Computed values

Calculations on Mg5Lu [P4/mmm] with PET-MAD-S 1.6 (machine-learned potential) yield a polycrystalline shear modulus in the Voigt-Reuss-Hill approximation of 18.11 GPa, an E_Hill of 47.22 GPa, an elastic stiffness constant C11 of 49.99 GPa, an elastic stiffness constant C12 of 33.19 GPa, an elastic stiffness constant C13 of 38.14 GPa and an elastic stiffness constant C33 of 42.81 GPa.
With MACE-MPA-0 (machine-learned potential), we obtain for Ti5Sn [Cmmm, orthorhombic] a polycrystalline shear modulus in the Voigt-Reuss-Hill approximation of 33.93 GPa, an E_Hill of 92.07 GPa, a ν_H of 0.357, an aggregate compressional wave velocity V_P of 5.232 km s⁻¹, a S-wave velocity of the polycrystalline material of 2.469 km s⁻¹ and an elastic-constant Debye temperature T_D of 316.8 K.
With DFT (PBEsol), we obtain for La2Ni2O7 [Fd-3m] a polycrystalline shear modulus in the Voigt-Reuss-Hill approximation of 69.87 GPa, an E_Hill of 185.2 GPa, an elastic stiffness constant C11 of 247.4 GPa, an elastic stiffness constant C12 of 141.6 GPa, an elastic stiffness constant C44 of 84.17 GPa and a ν_H of 0.325.
Calculations on Mo2Ag2CoAl3 [P4mm, tetragonal] with EAM (force field) yield a polycrystalline shear modulus in the Voigt-Reuss-Hill approximation of 33.68 GPa, an E_Hill of 90.61 GPa, an elastic stiffness constant C11 of 128.4 GPa, an elastic stiffness constant C12 of 95.19 GPa, an elastic stiffness constant C13 of 81.50 GPa and an elastic stiffness constant C33 of 111.6 GPa.
With SevenNet-0 (machine-learned potential), we obtain for Ba3Bi2P4 [C2/c, monoclinic] (remark: doubtful: it relaxed to a cell whose proportions differ from the given one's by over 8%) a polycrystalline shear modulus in the Voigt-Reuss-Hill approximation of 11.91 GPa, an E_Hill of 32.06 GPa, a ν_H of 0.345, an aggregate compressional wave velocity V_P of 3.061 km s⁻¹, a S-wave velocity of the polycrystalline material of 1.487 km s⁻¹ and an elastic-constant Debye temperature T_D of 155.6 K.
With PET-MAD-S 1.6 (machine-learned potential), we obtain for BeCuSn2As4 [I-4, tetragonal] a polycrystalline shear modulus in the Voigt-Reuss-Hill approximation of 29.63 GPa, an E_Hill of 77.13 GPa, an elastic stiffness constant C11 of 87.27 GPa, an elastic stiffness constant C12 of 51.34 GPa, an elastic stiffness constant C13 of 52.97 GPa and an elastic stiffness constant C33 of 94.56 GPa.
With MACE-MPA-0 (machine-learned potential), we obtain for SrAu2Zn2 [P4/nmm, tetragonal] (on the lattice of SrAu2Al2) a polycrystalline shear modulus in the Voigt-Reuss-Hill approximation of 12.91 GPa, an E_Hill of 36.12 GPa, an elastic stiffness constant C11 of 84.65 GPa, an elastic stiffness constant C12 of 33.72 GPa, an elastic stiffness constant C13 of 58.80 GPa and an elastic stiffness constant C33 of 72.07 GPa.
With PET-OMat-S (machine-learned potential), we obtain for YCuAlGa [Cmc21] a polycrystalline shear modulus in the Voigt-Reuss-Hill approximation of 49.37 GPa, an E_Hill of 123.7 GPa, a ν_H of 0.253, an aggregate compressional wave velocity V_P of 5.096 km s⁻¹, a S-wave velocity of the polycrystalline material of 2.931 km s⁻¹ and an elastic-constant Debye temperature T_D of 369.8 K.
Calculations on Zr4Ni4LiAg [P4/mbm, tetragonal] with PET-OMat-S (machine-learned potential) yield a polycrystalline shear modulus in the Voigt-Reuss-Hill approximation of 41.14 GPa, an E_Hill of 110.1 GPa, a highest Gamma-point phonon wavenumber of the calculated cell of 371.2 cm-1, a total energy with respect to the P4/m-ordered phase of -2.594 meV/atom, a ν_H of 0.339 and an aggregate compressional wave velocity V_P of 4.870 km s⁻¹.
With PET-OMat-S (machine-learned potential), we obtain for Pt7Ni5 [Pmm2, orthorhombic] a polycrystalline shear modulus in the Voigt-Reuss-Hill approximation of 76.93 GPa, an E_Hill of 206.5 GPa, a ν_H of 0.342, an aggregate compressional wave velocity V_P of 4.389 km s⁻¹, a S-wave velocity of the polycrystalline material of 2.149 km s⁻¹ and an elastic-constant Debye temperature T_D of 299.7 K.
Calculations on Lu3Co2Zn [P4/mmm] with PET-OMat-S (machine-learned potential) yield a polycrystalline shear modulus in the Voigt-Reuss-Hill approximation of 40.02 GPa, an E_Hill of 101.7 GPa, an elastic stiffness constant C11 of 136.9 GPa, an elastic stiffness constant C12 of 56.82 GPa, an elastic stiffness constant C13 of 47.86 GPa and an elastic stiffness constant C33 of 97.87 GPa.
Calculations on Rh3GaGe2 [P6/mmm] with MACE-MPA-0 (machine-learned potential) yield a polycrystalline shear modulus in the Voigt-Reuss-Hill approximation of 68.17 GPa, an E_Hill of 178.2 GPa, an elastic stiffness constant C11 of 245.7 GPa, an elastic stiffness constant C12 of 100.3 GPa, an elastic stiffness constant C13 of 98.64 GPa and an elastic stiffness constant C33 of 299.8 GPa.
With PET-OMAD-S (machine-learned potential), we obtain for Ga2BPAs2 [Imm2, orthorhombic] a polycrystalline shear modulus in the Voigt-Reuss-Hill approximation of 53.98 GPa, an E_Hill of 134.0 GPa, a ν_H of 0.242, an empirical-model Hv of 8.150 GPa, an aggregate compressional wave velocity V_P of 5.630 km s⁻¹ and a S-wave velocity of the polycrystalline material of 3.286 km s⁻¹.
Calculations on Zr4HfWN6 [C2/m, monoclinic] with PET-OMat-S (machine-learned potential) yield a polycrystalline shear modulus in the Voigt-Reuss-Hill approximation of 72.13 GPa, an E_Hill of 186.3 GPa, a ν_H of 0.292, an aggregate compressional wave velocity V_P of 5.441 km s⁻¹, a S-wave velocity of the polycrystalline material of 2.951 km s⁻¹ and an elastic-constant Debye temperature T_D of 411.2 K.
Calculations on Sc5Cu4Al [P4/mmm, tetragonal] with PET-OMat-S (machine-learned potential) yield a polycrystalline shear modulus in the Voigt-Reuss-Hill approximation of 37.63 GPa, an E_Hill of 98.16 GPa, an elastic stiffness constant C11 of 115.4 GPa, an elastic stiffness constant C12 of 64.31 GPa, an elastic stiffness constant C13 of 71.84 GPa and an elastic stiffness constant C33 of 105.1 GPa.
With DFT (PBEsol), we obtain for Fe3CoPdCu [P3m1, trigonal] a polycrystalline shear modulus in the Voigt-Reuss-Hill approximation of 69.27 GPa, an E_Hill of 186.1 GPa, an elastic stiffness constant C11 of 341.2 GPa, an elastic stiffness constant C12 of 144.9 GPa, an elastic stiffness constant C13 of 112.6 GPa and an elastic stiffness constant C33 of 357.6 GPa.